Calculated properties

| formula | space group | case | method | result | measured |
|---|---|---|---|---|---|
| Cr1 O6 Ru1 Sr2 | R-3 | - | r²SCAN | crystal density 6.02 g/cc; E_coh per atom 5.47 eV/atom | - |
| LiNb2O5(OH) | Pmn21 | - | r2SCAN+rVV10 | crystal density 4.57 g/cc; energy relative to competing phases 31 meV per atom; E_coh per atom 6.04 eV/atom | - |
| F3 Rb1 Sn1 | Pmn21 | - | rev-vdW-DF2 | crystal density 4.26 g/cc; energy relative to competing phases 38 meV per atom | - |
| F6 Ni1 Rh1 | R-3 | - | r2SCAN+U | crystal density 4.82 g/cc; energy relative to competing phases -41 meV per atom | - |
| LuNiBi | P63mc | - | r²SCAN | crystal density 11.75 g/cc; energy relative to competing phases 117 meV per atom; E_coh per atom 4.33 eV/atom; density of states at the Fermi level 0.09 per eV per atom | - |
| Mg(HF)2(BF4)2 | P21/c | - | r2SCAN+rVV10 | crystal density 2.55 g/cc; energy relative to competing phases 2 meV per atom; E_coh per atom 4.74 eV/atom | - |
| Be1 H3 K1 | Pnma | - | r²SCAN | crystal density 1.29 g/cc; E_coh per atom 2.64 eV/atom | - |
| pyrite-type MgSe2 | Pa-3 | - | PBE | crystal density 4.38 g/cc; energy relative to competing phases 6 meV per atom; E_coh per atom 3.08 eV/atom | - |
| caesium metavanadate (CsVO3) | Pbcm | - | PBE | crystal density 3.36 g/cc; energy relative to competing phases -41 meV per atom; E_coh per atom 5.48 eV/atom | - |
| KPdCrF6 | C2 | - | r2SCAN+U | crystal density 3.59 g/cc; energy relative to competing phases 24 meV per atom | - |
| ZrTi | P-6m2 | - | r²SCAN | crystal density 5.64 g/cc; energy relative to competing phases 100 meV per atom; E_coh per atom 5.09 eV/atom; density of states at the Fermi level 0.87 per eV per atom | - |
| Rb3CdF5 | P4/mmm | - | r²SCAN | crystal density 4.16 g/cc; energy relative to competing phases 17 meV per atom; E_coh per atom 3.63 eV/atom | - |
| Be3 N4 W1 | Pmn21 | - | r²SCAN | crystal density 6.23 g/cc; energy relative to competing phases -10 meV per atom; E_coh per atom 5.79 eV/atom | - |
| rutile-type iron dioxide | - | - | r²SCAN | crystal density 4.89 g/cc; energy relative to competing phases 0 meV per atom | - |
| bismuth orthosilicate (Bi4Si3O12) | I-43m | non-spin-polarized | r²SCAN | crystal density 7.28 g/cc; E_coh per atom 5.03 eV/atom | Bi4Si3O12 (eulytite, I-43d): density = 6.6 g/cm³ (298 K) |
| TaBrCl4 | Pmmn | - | r2SCAN+rVV10 | crystal density 3.52 g/cc; energy relative to competing phases 58 meV per atom; E_coh per atom 3.99 eV/atom | - |